Calculated properties

DFT (r2SCAN) predicts that Ag5MgSr (space group No. 119) (+1.5% [001] uniaxial strain) (remark: without LO-TO splitting) has a highest Γ-point phonon frequency of 243 1/cm.

DFT-PBEsol gives LaCa (space group No. 129) an average volume per atom of 37.4 Å³/atom.